The reaction Si-CH3 + H2S → Si-SH + CH4 of one molecule with one Si-CH3 bond in hydrogenated amorphous SiCN with 39 atomic percent hydrogen (simulated as Si36N22C28H54) (lowest value found among bonds of this type) was studied in r²SCAN on r²SCAN+rVV10 geometries (remark: the same calculation in r2SCAN+rVV10 missed its lab check on reaction energies; the glass is a bond-switching model), where its reaction energy (relative to the gas-phase molecule and pristine glass, by-product in the gas phase, negative if exothermic) equals -1.00 eV.

Within r²SCAN+rVV10//rev-vdW-DF2, the surface reaction BH2Cl_ads → BH2_ads + Cl_ads on single-crystal W(110) (remark: not checked against measurements) is found to have a reaction energy with each species adsorbed separately of -0.99 eV.

Within r²SCAN+rVV10, the reaction C3H9Si* + H2O → C3H10OSi + H* at a full inhibitor layer of (dimethylamino)trimethylsilane (bound by SiMe3(NMe2) → SiC3H9* + C2H6N*; 1.3 per nm²) on clean C54-TiSi2(001) (in-plane cell area 1.57 nm²) (remark: this method missed its lab check on layers' densities and losses; the slab has a lower form) is found to have a reaction energy from the separated reactants to the separated products of -0.41 eV.

The reaction MoO2Cl2 → MoO2Cl* + Cl* at a full inhibitor layer of benzotriazole (bound by benzotriazole → C6H5N3*; 2.0 per nm²), less one molecule per cell, on bare Mo(110) surface (in-plane cell area 1.54 nm²) was studied in rev-vdW-DF2//r²SCAN+rVV10 (remark: not checked against measurements), where its reaction energy before product desorption, relative to the separated reactants equals -5.03 eV.

the dissociation of adsorbed Hf(NH2)Cl into adsorbed Hf(NH2) and Cl on the Hf/N-terminated HfN(100) surface was studied in RPBE//rev-vdW-DF2 (remark: this method puts whole depositions too far uphill; the program warned about an electronic state), where its reaction energy with each species adsorbed separately equals 0.86 eV.

Within PBE0-D3(BJ) on r²SCAN+rVV10 geometries, the reaction Si-O + NH3 → Si-NH2 + H-O of one molecule with one Si-O bond in non-crystalline silicon oxycarbide containing 9 atom % C but no H (simulation cell Si42C10O64) (one representative site, d(Si–O) = 1.61 Å, ∠Si–O–Si = 129°, attacked Si bound to 4 O, leaving O to 2 Si) (remark: the same calculation in r2SCAN+rVV10 missed its lab check on reaction energies; the glass is a bond-switching model; the attacked bond doesn't fully break) is found to have a reaction energy relative to the gas-phase molecule and the pristine glass (negative = exothermic) of 0.80 eV.

Within rev-vdW-DF2//r²SCAN+rVV10, the reaction Mo(CO)6 → Mo(CO)5* + CO at a full inhibitor layer of butylphosphonic acid (bound by BuPO3H2 + OH* → PC4H10O3* + H2O; 3.4 per nm²), less one molecule per cell, on amorphous SiO2 with 4.1 OH per nm² (1.45 nm² cell) (remark: not checked against measurements; one patch of a glass that a learned potential made; the slab has a lower form) is found to have a reaction energy before product desorption, relative to the separated reactants of 1.19 eV and a reaction energy from the separated reactants to the separated products of 1.32 eV.

the reaction Ta(CH3O)* + H* → Ta* + CH3OH* on N-terminated ε-TaN(10-11) was studied in optB88-vdW//rev-vdW-DF2 (remark: this method puts whole depositions too far uphill), where its reaction energy with each species adsorbed separately equals 2.31 eV.

CH2N(CH2)CHCH(ads) → CH2NCH2(ads) + C2H2(ads) on δ-Ni2Si(100) with Ni termination, axes b < a < c was studied in rev-vdW-DF2 (remark: not checked against measurements), where its reaction energy with each species adsorbed separately equals -0.01 eV.

Within RPBE//r²SCAN+rVV10, the reaction GeH3* → GeH2* + H* (decomposition of an adsorbed fragment; the group's H moves to a surface Si atom that is two bonds from its site, and its Ge atom bonds to a surface Si atom that is three or more bonds from its site) at the two atoms of one dimer (Si-GeH3 and Si-H) on otherwise clean (2×1)-Si(001) with a lone Ge atom right below the active site (in-plane supercell area 2.36 nm²) (remark: not checked against measurements) is found to have a reaction energy for forming the product at the most favorable site found of -0.92 eV.

Within r²SCAN+rVV10, the reaction SiMe3(OMe) → C4H11OSi* + H* (by C-H scission; SiMe3(OMe) = methoxytrimethylsilane) on bare Ru(0001) surface (in-plane cell area 1.01 nm²) (remark: not checked against measurements) is found to have an E(adsorbed products) − E(separated reactants), with the surface annealed of -1.85 eV.

Within optB88-vdW//rev-vdW-DF2, the elementary step RuCl(CO)2* + * → RuCl(CO)* + CO* on Al-terminated RuAl(100) (remark: this method puts whole depositions too far uphill) is found to have a reaction energy with each species adsorbed separately of 1.17 eV.